Simulation summary

compound & symmetry & system & method & E_surf [J/m2] \\
\hline
La₅Ge₃ & C2/m & (001) slab & r2SCAN meta-GGA & 0.82 \\
LiZnAlAs2 & P-4m2 & (112) surface & r2SCAN meta-GGA & 0.63 \\